| Crystal | Space group | System | Theory | Remark | Result | experiment |
|---|---|---|---|---|---|---|
| In2Ga2SSe3 | P3m1, no. 156 | Br_S, 1 in 4 | PBE+D3(BJ) | doubtful: the moment doesn't fit the electron count, so bands are partly filled on this k-mesh | total spin moment per cell 0.669 μB; largest local magnetic moment (spin contribution) 0.045 μB | - |
| TiMoSi2 | Pmn21 | (100) surface, 3.9 Å film | DFT (PBEsol) | - | work function φ 4.5 eV | - |
| RbKCl2 | R-3m | (11-20) surface, 4.5 Å film | DFT (PBEsol) | - | ionization potential (IP) 6.0 eV | - |
| SiO2 | P6_322, no. 182 | N_O (site 2 of 2), 1 in 24 | SevenNet-l3i5 (machine-learned potential) | - | substitution energy E_sub 5.4 eV | - |
| Ca2PI | R-3m | (11-20) surface, 4.3 Å film | DFT (PBE) | - | conduction band minimum below the vacuum level 2.4 eV | - |
| AgCu5Sn2 | Amm2, no. 38 | Au_Cu (site 1 of 3), 5% Au | DFT (PBEsol) | - | lattice parameter a 4.334 Å; b lattice parameter 5.656 Å; unit cell dimension c 9.696 Å; average distance from the impurity site to the 12 nearest atoms 2.807 Å; volume change per atom 1.548 % | - |
| Hf2ZrS6 | - | Sb substituting for S (next to 3 Hf) in a sheet, 1 in 18 | DFT-LDA | doubtful: it includes the strain energy of another functional's geometry | substitution energy E_sub 3.2 eV | - |
| InGaSSe | P-6m2, no. 187 | V_S (q = 0), 32-atom cell, from the pure elements | PBE+D3 | doubtful: it includes the strain energy of another functional's geometry | defect formation energy 2.2 eV | - |
| ilmenite-type NaNbO3 | - | - | DFT (PBEsol) | doubtful: it includes the strain energy of another functional's geometry | formation energy from the elements -2.5 eV per atom | NaNbO3 (Pbcm): formation enthalpy -1315.9 kJ/mol (298 K) |
| ZrPtSe2Te2 | Pm | - | PBE+D3(BJ) | doubtful | DOS within ~0.2 eV of E_F 0.153 states/eV per atom | - |
| Cd6Zn3HgSe2Te8 | C2, no. 5 | - | Stillinger-Weber (force field) | - | speed of sound (shear waves, polycrystal) 1.863 km/s; Debye temperature from elastic wave velocities 197.6 K | - |
| HfZr3CN3 | P3m1 | F substituting for C, 1 in 4 | r2SCAN meta-GGA | - | lattice parameter a 3.198 Å; unit cell dimension c 11.03 Å; average distance from the impurity site to the 6 nearest atoms 2.417 Å; volume change per atom 0.182 % | - |